{"formula": "Tl2Pb2Se3", "sg": "C2/m", "xc": "DFT-r2SCAN", "hole effective mass (harmonic mean over directions) [m0]": 0.210}